Computed values

At the MACE-MPA-0 (machine-learned potential) level, LaHTeS (space group Pm) shows a bulk modulus of 25 GPa.

According to PET-OMAD-S (machine-learned potential), ZnCu<sub>2</sub>Br<sub>4</sub> (space group P-42m) has a bulk modulus of 28 GPa.

At the MACE-MPA-0 (machine-learned potential) level, Sr<sub>3</sub>Ba<sub>3</sub>As<sub>4</sub>P<sub>2</sub> (space group P-62m) shows a bulk modulus of 34 GPa.

According to DFT (PBEsol), half-Heusler FeTiTe has a bulk modulus of 163 GPa.

According to DFT (PBEsol), Sc9Hf2Zr (space group Immm) has a bulk modulus of 66 GPa.

At the PET-OMAD-S (machine-learned potential) level, KRbAu2 (space group P4/mmm) shows a bulk modulus of 16 GPa.

According to MACE-MPA-0 (machine-learned potential), Ag5Zn (space group Pmmm) has a bulk modulus of 80 GPa.

According to MACE-MPA-0 (machine-learned potential), RuMnAs<sub>4</sub> (space group P2/m) has a bulk modulus of 90 GPa.

According to DFT-LDA, Zn<sub>2</sub>AgHf (space group Fm-3m) has a bulk modulus of 135 GPa.

According to PET-OMat-S (machine-learned potential), AlGa<sub>2</sub>AgLa (space group I-4m2) has a bulk modulus of 74 GPa.

At the MACE-MPA-0 (machine-learned potential) level, AuYSr<sub>2</sub>O<sub>6</sub> (space group Fm-3m) shows a bulk modulus of 133 GPa.

At the DFT (PBEsol) level, InLi<sub>2</sub>RbCl<sub>6</sub> (space group R-3) shows a bulk modulus of 16 GPa.